Calculated properties

Within r2SCAN, tetragonal Mn<sub>2</sub>Ni<sub>4</sub>AlSb in P4/mmm is found to have a mean atomic volume of 13 A^3/atom.

Rb2KCoF6 in Fm-3m was studied in r2SCAN, where its mean atomic volume equals 16 A^3/atom.